Simulation summary

Crystal; Case; Functional; Remark; XPS chemical shift of Mg 2p3/2 from the substrate component [eV]; Mg 2p3/2 XPS shift due to initial-state effects, measured from the substrate's own peak [eV]; Relaxation contribution to the Mg 2p3/2 chemical shift with respect to the substrate peak [eV]
clean MgO(100); "surface Mg atom (bonded to 5 O; 2.2 Å below the adsorbate-free surface's top heavy atom) beside reacted SiMe3Cl (split into C3H9Si (on O) and Cl (on Mg)), coverage 0.71 per nm²"; r2SCAN ΔSCF on r2SCAN+rVV10 geometries; "its lab check passed, but had no case like this; other products may be lower"; 0.51; 0.53; -0.02